crystal & symmetry & system & theory & remark & result \\
\hline
Na$_{3}$Sr$_{2}$CaSb$_{2}$Bi & Amm2 & - & HSE06 hybrid DFT & - & computed widest gap near the Fermi level 1.204 eV; computed gap between filled and empty levels 1.204 eV \\
TiPdP & - & slab cut parallel to the (001) plane, about 11 Å thick (on the ordered crystal's own axes), with V for the outermost Ti & HSE06 hybrid DFT & doubtful & work function 4.45 eV \\
Ni3GaC & R-3m & - & EV93 & - & density of states within about 0.4 eV of the Fermi level 0.511 states/eV per atom \\
NbPtS$_{2}$Se$_{2}$ & Pm & - & rVV10 & - & density of states within about 0.2 eV of the Fermi level 0.549 states/eV per atom; shear modulus (Hill average) 22.83 GPa; Young's modulus (Hill average) 58.12 GPa; Poisson's ratio (Hill average) 0.273 \\
Ta5W4Cu & P4/mmm & (110) surface, 9.1 Å film & DFT-LDA & - & work function 4.60 eV \\
IrSiTe & P2$_{1}$/c & (100) surface plane, 11.5 Å film & r2SCAN meta-GGA & - & surface energy 0.82 J/m2 \\
beta-manganese(II) pyrovanadate & - & - & r2SCAN+rVV10 & - & net magnetic moment 0.91 μB/atom \\
RuRh$_{8}$ & I4/mmm & - & MS0 & doubtful: it includes the strain energy of another functional's geometry & formation energy 0.00 eV/atom \\